LDA gives hexagonal wurtzite Al₀.₇₅Sc₀.₂₅N with a cation-site Mg fraction of 4.17% and an anion-site O fraction of 4.17% (zero external stress, random alloy modelled by one Al₃₄Sc₁₂Mg₂N₄₆O₂ SQS) a static dielectric constant in the c-plane, strain-clamped of 9.37 and an ε_∥(0) for E ∥ c at fixed strain of 12.80.
LDA predicts that Ca and Ge co-doped wurtzite AlN (8.33% and 8.33% of cation sites, respectively) (zero external stress, random alloy modelled by one Al₄₀Ca₄Ge₄N₄₈ SQS) has a static dielectric constant in the c-plane, strain-clamped of 8.75 and an ε_∥(0) for E ∥ c at fixed strain of 10.35.
HSE06 gives wurtzite Al0.75Sc0.25N with In on 4.17% of the cation sites (stress-free, one quasi-random Al34Sc12In2N48 cell) a static dielectric constant in the c-plane, strain-clamped of 9.03 and an ε_∥(0) for E ∥ c at fixed strain of 11.86.
PBEsol predicts that Mg and Ta co-doped wurtzite AlN (25% and 12.5% of cation sites, respectively) ((0001) film, -3% biaxial strain, one Al₃₀Mg₁₂Ta₆N₄₈ SQS) (remark: not checked against measurements) has a static dielectric constant in the c-plane, strain-clamped of 9.28 and an ε_∥(0) for E ∥ c at fixed strain of 11.10.
r2SCAN+rVV10 gives wurtzite GaN with Lu on 33.3% of the cation sites ((0001) film at +1% biaxial strain, one quasi-random Ga32Lu16N48 cell) (remark: not checked against measurements) a static dielectric constant in the c-plane, strain-clamped of 10.68 and an ε_∥(0) for E ∥ c at fixed strain of 13.66.
LDA gives wurtzite AlN with B on 25% of the cation sites, with the dopants filling whole columns along c (stress-free, Al36B12N48 cell) a static dielectric constant in the c-plane, strain-clamped of 8.88 and an ε_∥(0) for E ∥ c at fixed strain of 10.07.
PBEsol gives wurtzite ZnO with 33.3% Be on the cation sublattice (zero external stress, random alloy modelled by one Zn₃₂Be₁₆O₄₈ SQS) (remark: not checked against measurements) a static dielectric constant in the c-plane, strain-clamped of 9.55 and an ε_∥(0) for E ∥ c at fixed strain of 10.26.
r2SCAN gives wurtzite Al0.75Sc0.25N with Ca on 4.17% of the cation sites and O on 4.17% of the anion sites (stress-free, one quasi-random Al34Sc12Ca2N46O2 cell) a static dielectric constant in the c-plane, strain-clamped of 9.19 and an ε_∥(0) for E ∥ c at fixed strain of 12.46.